First-principles data

SOGGA predicts that a neutral V interstitial in SrVZnF6 (P312) (27-atom cell, from the pure elements) (remark: doubtful: it includes the strain energy of another functional's geometry) has a ΔEf of 3.08 eV.
r²SCAN predicts that a neutral indium-on-gallium antisite (InGa) in As4 Ga1 In3 (P4̄m2, tetragonal) (32 atoms per supercell, pure elements as reference) has a ΔEf of 0.00 eV.
PBEsol predicts that a neutral gold vacancy (VAu) (next to 1 Au and 2 Ga) in Au3 Ga1 Sr2 (Pmm2, orthorhombic) (24 atoms per supercell, pure elements as reference) has a ΔEf of 1.43 eV.
r²SCAN gives a neutral antimony vacancy (VSb) (5-fold site) in Ag3 Ba1 Sb2 (P1̄, triclinic) (24 atoms per supercell, pure elements as reference) a ΔEf of 1.25 eV.
r²SCAN gives a neutral calcium-on-strontium antisite (CaSr) in Ca1 Ge2 Ru2 Sr1 (P4mm, tetragonal) (24 atoms per supercell, pure elements as reference) a ΔEf of -0.15 eV.
r²SCAN gives neutral interstitial boron (Bᵢ) in Bi9 Ca1 La2 (P4/mmm, tetragonal) (24 atoms per supercell, pure elements as reference) a ΔEf of 2.39 eV.
r²SCAN predicts that a neutral strontium vacancy (VSr) in Ba2 Ga2 Sr1 Zn2 (R3̄m, rhombohedral) (28 atoms per supercell, pure elements as reference) has a ΔEf of 3.22 eV.
r²SCAN predicts that a neutral calcium vacancy (VCa) in As4 Ca2 Ni3 Pd1 (P4̄m2, tetragonal) (30 atoms per supercell, pure elements as reference) has a ΔEf of 3.69 eV.
PBEsol predicts that a neutral Cu vacancy in ZrCu2Zn (Fm-3m) (32-atom cell, from the pure elements) has a ΔEf of 0.91 eV.
PBEsol predicts that a neutral Se vacancy (3-fold site) in Chevrel phase PuMo6Se8 (R-3) (30-atom cell, from the pure elements) has a ΔEf of 2.96 eV.
HSE06 predicts that a neutral gallium-on-antimony antisite (GaSb) (site 6 of 6) in Al2 As1 Ga2 Sb3 (Cm, monoclinic) (48 atoms per supercell, pure elements as reference) (remark: doubtful: it includes the strain energy of another functional's geometry) has a ΔEf of 2.42 eV.
optPBE-vdW predicts that neutral interstitial nitrogen (Nᵢ) in Ga1 Sc3 Zn2 (P3̄m1, trigonal) (36 atoms per supercell, pure elements as reference) (remark: doubtful: it includes the strain energy of another functional's geometry) has a ΔEf of -1.85 eV.
PBEsol gives a neutral Zn vacancy (next to 8 Sc and 6 Zn) in Sc4Zn3Si (R-3m) (32-atom cell, from the pure elements) a ΔEf of 2.02 eV.
HSE06 predicts that a neutral P interstitial in Ba4P2S (I41/amd) (28-atom cell, from the pure elements) (remark: doubtful: it includes the strain energy of another functional's geometry) has a ΔEf of 0.57 eV.
LDA predicts that neutral interstitial lithium (Liᵢ) in Hf1 S6 Sn2 (P3̄m1, trigonal) (36 atoms per supercell, pure elements as reference) (remark: doubtful: it includes the strain energy of another functional's geometry) has a ΔEf of -2.01 eV.
vdW-DF2 gives a neutral lanthanum interstitial (Laᵢ) in Cs1 Cu1 La2 Se4 (Cmcm, orthorhombic) (32 atoms per supercell, pure elements as reference) (remark: doubtful: it includes the strain energy of another functional's geometry) a ΔEf of 2.54 eV.